Computed values

When the reaction O-H* + Mo(C6H6)2 → O-Mo(C6H6)(C6H6·H)* at a full inhibitor layer of bis(dimethylamino)dimethylsilane (bound by SiMe2(NMe2)2 + H* → SiC4H12N* + C2H7N; 2.1 per nm²) on amorphous SiO₂ with 4.1 OH per 100 Å² of surface (A = 1.45 nm² per cell) is calculated with r2SCAN+rVV10 (remark: one patch of a glass that a learned potential made; the slab has a lower form), the reacting H-C distance at the transition state is 1.41 Å, the reacting Mo-O distance at the transition state is 2.31 Å, the reacting O-H distance at the transition state is 1.25 Å and the reacting Mo-C distance at the transition state is 2.24 Å.